When the 197Au nuclear gamma resonance (NGR) spectrum of rhombohedral Sc2AuSe (R-3m, no. 166) is calculated with r2SCAN, the nuclear quadrupole splitting of Au is -4.22 mm/s, the Vzz(Au) is -39.8 ×10²¹ V/m² and the Au quadrupolar asymmetry parameter ηQ is 0.00.

We ran r2SCAN on monoclinic BaZnB2O5 (C2, no. 5) and found that its Ba RMS displacement per axis at 0 K is 0.039 Å, its Zn RMS displacement per axis at 0 K is 0.047 Å, its B RMS displacement per axis at 0 K is 0.055 Å and its O RMS displacement per axis at 0 K is 0.062 Å.

We ran r2SCAN on cubic ordered Ga0.25Al0.75N (P-43m, no. 215) (remark: signs depend on the cell's orientation) and found that its r41 is 0.48 pm/V.

When the 193Ir Mössbauer spectrum of LiIrB (Fddd) is calculated with r2SCAN, the nuclear quadrupole splitting of Ir is 4.33 mm/s, the Vzz(Ir) is 28.1 ×10²¹ V/m² and the Ir quadrupolar asymmetry parameter ηQ is 0.07.

When AgCuAl2O4 (P-6m2) is calculated with GW (G0W0 from r2SCAN), the calculated Eg (direct) is 3.42 eV, the calculated E_gap with SO coupling is 2.31 eV and the calculated smallest same-k valence-to-conduction gap with SOC is 3.37 eV.

We ran r2SCAN with HSE06 band edges on a native oxygen interstitial (O_i) in tetragonal Ba4Hf3O10 (I4/mmm, no. 139) and found that its (2+/0) level relative to the valence band maximum is 0.05 eV and its (2+/0) level's depth below the conduction band minimum is 5.14 eV.

We ran HSE06 with spin–orbit coupling on tetragonal Cd5OS4 (I-4m2, no. 119) and found that its σaa/τ at zero doping and T = 900 K is 0.00016 ×10¹⁸ per Ω m s and its undoped electrical conductivity over relaxation time along the c axis at 900 K is 0.00015 ×10¹⁸ per Ω m s.

When monoclinic CrON (C2/m, no. 12) is calculated with r2SCAN, the electron density-of-states effective mass is 4.0 m₀, the effective DOS Nc (T = 300 K) is 2e+20 cm^-3, the ΔE to next CB (same spin) is 0.23 eV, the mh is 0.66 m₀, the hole DOS mass mdh is 1.7 m₀ and the effective DOS Nv (T = 300 K) is 5.7e+19 cm^-3.

We ran r2SCAN with spin–orbit coupling on monoclinic SrCrVO5 (C2/c, no. 15) and found that its Cr orbital magnetic moment (spin quantization axis along [1 0 0.20]) is -0.027 μB.

When orthorhombic MgZr3PdPt2In2 (Amm2, no. 38) is calculated with r2SCAN, the Pd quadrupolar asymmetry parameter ηQ is 0.17.

We ran r2SCAN with spin–orbit coupling on Nb3V (Fm-3m) and found that its m_orb(V) for M ∥ [1 −1 0] is -0.060 μB.

We ran r2SCAN on monoclinic PtAu8Zn2 (C2/m, no. 12) and found that its Vzz(Pt) is -3.38 ×10²¹ V/m² and its Pt quadrupolar asymmetry parameter ηQ is 0.50.

When gadolinium at the barium position (GdBa) in triclinic BaSi7P10 (P1, no. 1) (optimal growth conditions for forming the defect) is calculated with r2SCAN with HSE06 band edges (remark: further charges may be stable), the formation energy for EF in the middle of the band gap is 0.97 eV.

We ran r2SCAN with HSE06 band edges on Al on Hf's site in Bi6HfO8(PO4)2 (C2) (in the growth that favours it most) and found that its E_f(q = 0, EF = E_VBM) is 1.09 eV and its E_f(q = -1, EF = E_VBM) is 1.83 eV.

When orthorhombic Ca5P3 (Pnma, no. 62) is calculated with r2SCAN+rVV10, the hull distance is 9 meV per atom, the cohesive energy is 3.99 eV atom⁻¹ and the density ρ is 2.47 g/cm3.

When niobium at the zirconium position (NbZr) in orthorhombic Zr3O3N2 (Cmcm, no. 63) (8f site at (0, 0.14, 0.56), most favorable growth conditions for the defect) is calculated with r2SCAN with HSE06 band edges (remark: further charges may be stable), the E_f(q = +1, EF = E_VBM) is -1.70 eV, the E_f(q = 0, EF = E_VBM) is 1.66 eV, the E_f(q = -1, EF = E_VBM) is 5.23 eV, the E_f(q = -2, EF = E_VBM) is 9.24 eV and the E_f(q = -3, EF = E_VBM) is 13.23 eV.